At the r2SCAN level, Ca2Co2Ge5Ni (space group Ibam, No. 72) shows a density of 6.29 g/cm³, an energy above competing phases of 38 meV/atom, a cohesive energy of 4.16 eV/atom and a states at Fermi level of 0.40 per eV per atom. At the r2SCAN+rVV10 level, Cs4CrOsP4 (space group C2/m) shows a density of 4.68 g/cm³, an energy above competing phases of 47 meV/atom, a cohesive energy of 3.44 eV/atom and a states at Fermi level of 0.41 per eV per atom. According to r2SCAN, LiSiBO4 (space group P1) has a density of 2.77 g/cm³, an energy above competing phases of -6 meV/atom and a cohesive energy of 6.17 eV/atom. At the r2SCAN level, Cu4O5Pt (space group P2/m, No. 10) shows a density of 7.85 g/cm³, an energy above competing phases of 11 meV/atom and a cohesive energy of 4.26 eV/atom. According to PBE, PRu2SiSm (space group I4mm, No. 107) has a density of 8.24 g/cm³, an energy above competing phases of -51 meV/atom and a states at Fermi level of 0.35 per eV per atom. At the r2SCAN+rVV10 level, BrF5RuTl (space group P21/m, No. 11) shows a density of 5.87 g/cm³, an energy above competing phases of 22 meV/atom and a cohesive energy of 3.67 eV/atom. At the r2SCAN level, Cm3NiPd2 (space group Cmcm, No. 63) shows a density of 12.58 g/cm³, an energy above competing phases of 7 meV/atom, a cohesive energy of 4.67 eV/atom and a states at Fermi level of 0.60 per eV per atom. According to r2SCAN, Cs2O3Sn (space group Cmcm, No. 63) has a density of 5.60 g/cm³, an energy above competing phases of -68 meV/atom and a cohesive energy of 3.94 eV/atom. According to r2SCAN+U, MoO6TaTi (space group P-31m, No. 162) has a density of 6.99 g/cm³. In experiments on CoSi (P213), the density is 6.571 g/cm³ (FeSi type, X-ray). According to PBE, B20 CoSi (space group P213, No. 198) has a density of 6.64 g/cm³, an energy above competing phases of -125 meV/atom, a cohesive energy of 5.39 eV/atom and a states at Fermi level of 0.17 per eV per atom. According to r2SCAN+rVV10, Hf3Ni3Sb4 (space group Amm2, No. 38) has a density of 9.46 g/cm³, an energy above competing phases of 23 meV/atom, a cohesive energy of 5.23 eV/atom and a states at Fermi level of 0.08 per eV per atom. Measurements on FeOF (rutile, P42/mnm) find a density of 4.58 g/cm³ (X-ray density, X-ray cell). According to r2SCAN+U, FeOF (space group Pca21) has a density of 4.61 g/cm³ and an energy above competing phases of 6 meV/atom. At the r2SCAN+U level, Be2MnO4 (space group Cmmm, No. 65) shows a density of 4.14 g/cm³ and an energy above competing phases of 105 meV/atom. According to r2SCAN+rVV10, wurtz-stannite CdGeLi2S4 has a density of 3.24 g/cm³, an energy above competing phases of -11 meV/atom and a cohesive energy of 3.61 eV/atom. At the r2SCAN+U level, Cr2F5 (space group C2/m, No. 12) shows a density of 3.27 g/cm³ and an energy above competing phases of 52 meV/atom. When Ir2S3 (Pbcn) is measured, the density is 10.2 g/cm³ and the cohesive energy is 5.06 eV per atom. At the r2SCAN level, Ir2S3 (space group Pbcn, No. 60) (nonmagnetic calculation) shows a density of 10.10 g/cm³ and a cohesive energy of 5.13 eV/atom.